Simulation summary

Rb4MnSbCl12 (P4/mmm) by r²SCAN+U+rVV10 => in-plane (ab) hole effective mass 4.8 m₀
hexagonal Ca<sub>3</sub>PtIn<sub>3</sub>Si<sub>2</sub> (P-62m, No. 189) by DFT (r2SCAN) => ΔH<sub>f</sub> -0.68 eV atom⁻¹
orthorhombic PtSi<sub>2</sub> (Pnnm, No. 58) by DFT (r2SCAN) => ⟨q<sub>Bader</sub>⟩(Pt) -1.37 e, ⟨q<sub>Bader</sub>⟩(Si) 0.69 e
cubic Sc<sub>12</sub>Co<sub>6</sub>Sn (Im-3, No. 204) by DFT (r2SCAN) => ⟨q<sub>Bader</sub>⟩(Co) -1.91 e, ⟨q<sub>Bader</sub>⟩(Sn) -2.47 e